Computed values

Q: What does DFT-r2SCAN give for an NbOI2-type monolayer of NbOI2 (at +2% biaxial strain, relaxed from a polar start) (remark: the same calculation in r2SCAN+rVV10 missed its lab check)?
A: The polar displacement of the metals along the metal-oxygen chain axis is 0.202 Å.

Q: What does DFT (LDA) give for an NbOI2-type monolayer of NbOBr2 (at +4% biaxial strain, relaxed from a polar start) (remark: the same calculation in r2SCAN+rVV10 missed its lab check)?
A: The polar displacement of the metals along the metal-oxygen chain axis is 0.186 Å.